DFT results

Zr3Ru4Bi in R-3m by r2SCAN+rVV10 → density ρ 10.57 g/cc, energy relative to the most stable decomposition products 55 meV per atom, cohesive energy (E_coh) 6.39 eV atom⁻¹, N(E_F) 0.34 per eV per atom